{"compound": "triclinic MoMgAc₂O₆", "space_group": "P-1", "method": "HSE06 hybrid DFT", "highest Mo on-site moment magnitude within atom-centered spheres [Bohr magnetons]": 1.04}
{"compound": "orthorhombic In₂Pd₅Mn", "space_group": "Fmmm", "method": "r2SCAN meta-GGA", "magnetic moment per atom [μB per atom]": 0.0}
{"compound": "rhombohedral Ni₅SbP₆O₂₄", "space_group": "R3", "method": "r2SCAN+U", "mean Ni Bader volume [Å3]": 9.0, "mean Sb Bader volume [Å3]": 8.7, "mean P Bader volume [Å3]": 2.8, "mean O Bader volume [Å3]": 14.8}
{"compound": "cubic AgBaP", "space_group": "P2₁3", "method": "HSE06 hybrid DFT", "theoretical bandgap [eV]": 1.5}
{"compound": "monoclinic CdTlCl₂F", "space_group": "P2₁/m", "method": "r2SCAN+rVV10", "principal EFG component V_zz at the Tl site [×10²¹ V/m²]": 7.62, "Tl-site field-gradient asymmetry parameter": 0.80, "principal EFG component V_zz at the Cd site [×10²¹ V/m²]": 3.39, "Cd-site field-gradient asymmetry parameter": 0.35, "principal EFG component V_zz at the F site [×10²¹ V/m²]": 4.16, "F-site field-gradient asymmetry parameter": 0.15}
{"compound": "LaIr4Ga6", "space_group": "P-6m2", "method": "r2SCAN meta-GGA", "mean Bader charge on lanthanum atoms [e]": 1.62, "mean Bader charge on iridium atoms [e]": -1.25, "mean Bader charge on gallium atoms [e]": 0.56}
{"compound": "Sr2Pd3Ag", "space_group": "R-3m", "method": "r2SCAN meta-GGA", "plasma frequency [eV]": 3.93, "rms Fermi velocity ⟨v_F²⟩^(1/2) [×10⁵ m/s]": 5.75, "product of electrical resistivity ρ and carrier mean free path λ [×10⁻¹⁶ Ω m²]": 19.6, "lowest Drude plasma frequency [eV]": 3.79, "largest principal plasma frequency [eV]": 4.20, "resistivity × MFP along the best axis [×10⁻¹⁶ Ω m²]": 17.4}
{"compound": "orthorhombic AgBa₂F₆", "space_group": "Cmce", "method": "r2SCAN meta-GGA", "d ln μ/d ln V of the magnetic moment μ": 0.08, "bulk modulus −V(∂P/∂V) [GPa]": 59.6}
{"compound": "monoclinic Y₄Si₂C", "space_group": "C2/m", "method": "r2SCAN meta-GGA", "mean Bader charge on yttrium atoms [e]": 1.48, "mean Bader charge on silicon atoms [e]": -1.78, "mean Bader charge on carbon atoms [e]": -2.36}
{"compound": "zircon-type TbAsO₄", "method": "r2SCAN meta-GGA", "terbium 5d occupation number per atom": 1.1, "DOS-weighted average of E − E_VBM over occupied Tb 5d states [eV]": -2.70, "arsenic 4s occupation number per atom": 0.5, "DOS-weighted average of E − E_VBM over occupied As 4s states [eV]": -7.83, "arsenic 4p occupation number per atom": 1.2, "DOS-weighted average of E − E_VBM over occupied As 4p states [eV]": -4.34}
{"compound": "Na2AgOsCl8", "space_group": "P2/m", "method": "r2SCAN+rVV10", "effective mass of electrons along the crystallographic c axis [m0]": 2.1, "effective electron mass in the b direction [m0]": 16, "conduction-band effective mass along the bc-plane normal [m0]": 42}
{"compound": "monoclinic UO₂Cl₂·H₂O", "space_group": "P2₁/m", "method": "r2SCAN+rVV10", "effective electron mass in the b direction [m0]": 2.7, "conduction-band effective mass along the [101] axis [m0]": 20}